Simulation summary

NbWS₃Te in Pm (+0.5% biaxial strain in the (001) plane) was studied in PBE+D3(BJ), where its strain energy per atom equals 0.407 meV atom⁻¹ and its mean biaxial stress (tension positive) equals 1.024 GPa.

Within Stillinger-Weber (force field), a two-dimensional (2D) nanosheet of WMoSe₃Te (+0.75% uniaxial strain along a shortest lattice vector) is found to have a strain energy per atom of 0.600 meV atom⁻¹ and a uniaxial membrane stress (negative in compression) of 0.784 N/m.